First-principles data

[LAK with a full core hole on r2SCAN geometries] amorphous multicomponent oxide with In, Ga and Zn cations in a mole ratio of 1:2:1, O atom (neighbours Ga at 1.87 Å (which has 4 O), In at 2.11 Å (5 O), In at 2.22 Å (6 O), In at 2.58 Å (4 O); 2.07 Å from the defect) at an O vacancy (charge 0; the missing O was bonded to 3 In and 1 Ga; nearest metals In at 1.3 Å, Ga at 2.0 Å, In at 2.4 Å, In at 2.5 Å and Zn at 3.1 Å) (remark: such values missed their lab check; a learned potential made the glass): shift of the onset of the O K-edge absorption (relative to the same atom without the defect) = -0.08 eV, shift of the centroid of the O K-edge absorption (relative to the same atom without the defect) = 0.13 eV
[r2SCAN with half a core hole] indium zinc oxide (amorphous, 1 In per 3 Zn), O atom (neighbours Zn at 2.02 Å (which has 4 O), Zn at 2.04 Å (4 O), Zn at 2.05 Å (4 O), In at 2.20 Å (5 O); 2.07 Å from the defect) at an O vacancy (charge +2; the missing O was bonded to 1 In and 3 Zn; nearest metals Zn at 1.9 Å, In at 2.6 Å, Zn at 2.7 Å, Zn at 2.7 Å and Zn at 3.1 Å) (remark: such values missed their lab check; a learned potential made the glass): shift of the onset of the O K-edge absorption (relative to the same atom without the defect) = 0.53 eV, shift of the centroid of the O K-edge absorption (relative to the same atom without the defect) = -0.42 eV
[LAK with a full core hole on r2SCAN geometries] non-crystalline Ga2O3, O atom (neighbours Ga at 1.87 Å (which has 4 O), Ga at 1.91 Å (4 O), Ga at 1.94 Å (4 O); 2.06 Å from the defect) at an O vacancy (charge +2; the missing O was bonded to 3 Ga; nearest metals Ga at 1.9 Å, Ga at 2.0 Å, Ga at 2.1 Å, Ga at 2.7 Å and Ga at 2.9 Å) (remark: such values missed their lab check; a learned potential made the glass): shift of the onset of the O K-edge absorption (relative to the same atom without the defect) = -0.44 eV, shift of the centroid of the O K-edge absorption (relative to the same atom without the defect) = -0.33 eV
[r2SCAN with half a core hole] amorphous InGaZnO4, O atom (neighbours Zn at 1.87 Å (which has 4 O), Zn at 1.87 Å (3 O), In at 2.05 Å (5 O); 2.54 Å from the defect) at an O vacancy (charge +2; the missing O was bonded to 1 In, 1 Ga and 1 Zn; nearest metals In at 2.1 Å, Zn at 2.2 Å, Ga at 2.4 Å, Zn at 2.9 Å and Zn at 3.0 Å) (remark: such values missed their lab check; a learned potential made the glass): shift of the onset of the O K-edge absorption (relative to the same atom without the defect) = -0.03 eV, shift of the centroid of the O K-edge absorption (relative to the same atom without the defect) = -0.07 eV